| compound | symmetry | system | method | result | measured |
|---|---|---|---|---|---|
| Br1 H1 I1 Lu1 | P3m1 | - | r2SCANh | theoretical direct gap Eg,dir 4.363 eV | - |
| Co1 Fe8 Pd1 Pt6 | P-1 | P = 10 GPa | r2SCAN | magnetization M 1.85 μ_B/atom | - |
| Hf6 Ta1 | I4/mmm | - | r2SCAN | crystal density 13.61 g/cm3; ⟨dNN⟩ 3.103 Å; unit-cell parameter a 3.152 Å; cell length c 30.74 Å; average Hf-site bond length (8 nearest neighbors) 3.138 Å | - |
| manganese monoselenide | Cmcm | keeping the TiSe lattice | r2SCAN | theoretical electronic band gap 0.00 eV | unstrained MnSe (NaCl type, Fm-3m): band gap = 2.5 eV |